First-principles data

| Formula | Symmetry | System | Method | Remark | Result |
|---|---|---|---|---|---|
| hydroxylated monoclinic HfO2(-111), with 2.3 terminal OH and 2.3 bridging OH per nm² | - | O atom (bonded to N, and to Hf of the surface) of intact adsorbed N2O, coverage 0.76 per nm² | PBEsol ΔSCF on r²SCAN+rVV10 geometries | not checked against measurements; less sure, as electrons probably drifted into a level that the hole pulls down | O 1s binding energy minus that of O bonded to N in gaseous N₂O -1.17 eV |
| amorphous SiO₂ with 4.1 OH groups/nm² | - | F atom (in a molecule with no bond to the surface; bonded to C; one of 6 alike) of intact adsorbed hexafluoroacetylacetone (enol), θ = 0.69 nm⁻² | r²SCAN ΔSCF on r²SCAN+rVV10 geometries | its lab check passed, but had no case like this; one small patch, and a learned potential made the glass; the surface is metastable, as it has a lower form | EB(F 1s) (adsorbate-free surface E_vac = 0, calibrated to one experimental line) 693.95 eV |
| IGZO | P2/m | W-on-Ga substitution, no cation disorder, net spin moment per supercell 0 μB in charge state +3 and 1 μB in charge state +2 | r2SCAN meta-GGA | such values missed their lab check | relaxation energy in charge state +3, from the equilibrium geometry of charge state +2 0.95 eV; Huang–Rhys factor S for relaxation in charge state +3 from the geometry of charge state +2 24; effective phonon energy ħΩ in charge state +3, along the +3/+2 configuration coordinate 34 meV; effective phonon energy ħΩ in charge state +2, along the +3/+2 configuration coordinate 32 meV |
| adsorbate-free Ru(0001) surface | - | ordered monolayer of the alkyne C6H10 (R-C≡CH → RCC* + ½ H2, R = butyl), 3.97 molecules/nm², 1 per cell | rev-vdW-DF2 | this kind of calculation missed its lab check | monolayer thickness (top atom of the uncoated surface to top atom of the molecules, excluding H) 5.6 Å |
| perovskite BaZrO₃ with 2 Ba replaced by Ca in a supercell of 8 formula units | - | single SQS, fully relaxed, space group Pmm2, pseudocubic a ≤ b ≤ c | DFT (PBEsol) | not checked against measurements; the perovskite cell's tilts and polarity may come from its cation order | mean octahedron–anion–octahedron bond angle 161.2 ° |
| diamond cubic Si | Fd-3m | Co on Si's site, charge -2, spin 3/2, about Td symmetry | r²SCAN on HSE06 geometries | sensitive to the k-mesh | total spin population on the Co atoms 1.99 electrons; total spin population on the Si atoms 1.01 electrons |
| isolated neutral C–Mg atom pair | - | CM-frame energies, classical scattering off the repulsive wall of the lowest electronic state found | scalar-relativistic ωB97M-V | not checked against measurements | momentum-transport cross section for collisions at 100 eV 1.69 Å²; momentum-transport cross section for collisions at 300 eV 0.831 Å²; momentum-transport cross section for collisions at 1000 eV 0.339 Å²; momentum-transport cross section for collisions at 3000 eV 0.116 Å² |
| AP-stacked bilayer SnS₂ along the sliding path from AbC AcB to AbC BaC | - | under +4% biaxial strain, stacking listed bottom to top, anions in uppercase | DFT-LDA | not checked against measurements | a (constrained to the lattice constant of an identically strained monolayer) 3.764 Å; electrostatic potential step change (top − bottom, in vacuum) -107.7 mV; magnitude of ΔP_2D/2 on switching (out-of-plane dipole per unit area) 0.477 pC/m; potential energy barrier for sliding one layer over the other 31.50 meV per unit cell; areal sliding energy barrier 2.567 meV/Å^2; maximum shear stress along the interlayer sliding path 606 MPa |
| dissociation of adsorbed AlCl₃ into adsorbed AlCl₂ and Cl on Rh(111) | - | - | rev-vdW-DF2 | this method missed its lab check | barrier height from the adsorbed reactant to the transition state 0.09 eV; saddle-point energy with respect to the gaseous reactant -2.03 eV |
| Sb on Sn's site in free-standing monolayer SnSe (puckered) | - | - | r²SCAN+rVV10 | not checked against measurements | E_form of the neutral defect relative to elemental solid Sb and α-Sn 1.33 eV |
| amorphous Si3N4 with 4.3 NH2 and 4.3 NH per nm² | - | reaction [C2H3O2]* + Mo(cht)(CO)3 → [C2H3O2]Mo(cht)(CO)2* + CO (Mo(cht)(CO)3 = tricarbonyl(cycloheptatriene)molybdenum) at a full inhibitor layer of acetic acid (bound by AcOH + NH2* → C2H3O2* + NH3; 4.3 per nm²), less one molecule per cell,, 1.16 nm² cell | r²SCAN+rVV10 | an unconfirmed saddle; one patch of a glass that a learned potential made; the slab has a lower form | transition-state Mo–O distance (reacting atoms) 2.38 Å; transition-state Mo–C distance (reacting atoms) 2.79 Å |